Simulation summary

Q: What does MGGAC give for tetragonal La<sub>12</sub>InSn<sub>3</sub> (space group P4/mmm)?
A: The electronic DOS in a window of about ±0.4 eV centered on the Fermi energy is 1.197 states/eV per atom.

Q: What does PET-OMat-S (machine-learned potential) give for rhombohedral BaLa<sub>2</sub>Co (space group R-3m)?
A: The heat of formation is -0.05 eV atom⁻¹.

Task: estimate the HSEsol result for the (0001) surface of HfGe2 (space group P6222) (7.0 Å film).
Answer: calculated band-gap energy 0.00 eV
Measurements on bulk HfGe2 (Cmcm) find a band gap of 0 eV (a metal, no gap).

Task: estimate the DFT (PBEsol) result for tetragonal EuRu<sub>2</sub>As<sub>2</sub>(101) (space group I4/mmm) (film thickness 3.9 Å).
Answer: E<sub>vac</sub> − E<sub>F</sub> 4.49 eV

Task: estimate the SevenNet-0 (machine-learned potential) result for a neutral Ru-on-Na antisite in Na2RuF6 (space group P-31m) (27-atom cell, from the pure elements).
Answer: formation energy 5.20 eV

Q: What does DFT (r2SCAN) give for a S<sub>Te</sub> center in monoclinic Sb<sub>3</sub>Te<sub>2</sub>Se<sub>2</sub> (space group C2/m) (25% S substitution)?
A: The electronic DOS in a window of about ±0.4 eV centered on the Fermi energy is 0.333 states/eV per atom.

Task: estimate the hybrid DFT (HSE06) result for monoclinic GdP<sub>5</sub>(001) (space group P2<sub>1</sub>/m) (film thickness 15.5 Å).
Answer: electron affinity (EA) 4.67 eV

Q: What does DFT (r2SCAN) give for monoclinic Si<sub>2</sub>GeO<sub>6</sub> (space group C2)?
A: The bulk modulus B<sub>0</sub> is 42 GPa.

Task: estimate the hybrid DFT (HSE06) result for monoclinic BaAu<sub>4</sub>As<sub>2</sub> (space group C2/m).
Answer: calculated band-gap energy 0.00 eV

Task: estimate the hybrid DFT (HSE06) result for an As<sub>N</sub> center in monoclinic PNO (space group Cc) (6.25% As substitution).
Answer: calculated widest band gap in the vicinity of the Fermi level 4.631 eV and calculated HOMO-LUMO energy gap ΔE<sub>HL</sub> 4.631 eV

Q: What does DFT (r2SCAN) give for monoclinic In<sub>2</sub>Ga<sub>2</sub>N<sub>3</sub>As(010) (space group Cm) (film thickness 6.8 Å)?
A: The γ<sub>surf</sub> is 0.61 J/m².

Q: What does vdW-DF give for cubic Pd<sub>6</sub>BBi<sub>2</sub>(111) (space group Fm-3m) (film thickness 9.6 Å) (remark: doubtful: it includes the strain energy of another functional's geometry)?
A: The γ<sub>surf</sub> is 0.68 J/m².

Task: estimate the DFT (PBEsol) result for orthorhombic MnFeGe (space group Pmmn).
Answer: electronic DOS in a window of about ±0.2 eV centered on the Fermi energy 0.591 states/eV per atom, spin polarisation in the vicinity of the Fermi level -43.50 %, Hill shear modulus 54.17 GPa, Hill Young's modulus E<sub>H</sub> 146.1 GPa, highest spin magnetic moment among all atomic sites 2.713 μ_B and ν<sub>VRH</sub> 0.349

Task: estimate the WC result for the (100) surface of Pd2In (space group Pnma) (5.6 Å film).
Answer: E<sub>vac</sub> − E<sub>F</sub> 4.32 eV

Task: estimate the DFT (PBEsol) result for monoclinic Na<sub>2</sub>LiCa<sub>6</sub>N<sub>3</sub>Se<sub>3</sub> (space group C2/m) (remark: doubtful: it relaxed to a cell whose proportions differ from the given one's by over 8%).
Answer: heat of formation -1.15 eV atom⁻¹

Q: What does DFT (PBEsol) give for orthorhombic Bi<sub>3</sub>InTe<sub>6</sub>(010) (space group Cmc2<sub>1</sub>) (film thickness 7.6 Å)?
A: The ionization potential (IP) is 5.06 eV.